TaGeSi (Cmmm) / MS0 / DOS within ~0.2 eV of EF 0.272 states/eV per atom